At the PET-OMAD-S (machine-learned potential) level, ordered CdS0.6Se0.4 (Cm, monoclinic) (biaxial ε_∥ = +1.5%, (001) plane) shows an E_strained − E_unstrained of 2.076 meV atom⁻¹ and an average in-plane stress (tensile positive) of 0.858 GPa.
According to r²SCAN, BaAlSi (P-6m2, hexagonal) (biaxial ε_∥ = -1.5%, (0001) plane) has a lattice strain perpendicular to the (0001) planes of 0.763 %.
At the PBEsol level, Pb2ZrSnO6 (P4mm) (-2.4% uniaxial strain along [001]) shows a calculated bandgap energy of 2.33 eV.
According to r²SCAN+rVV10, SiSbAsO7 (P63) has a harmonic average of the effective mass of holes over crystal directions of 2.542 m_0.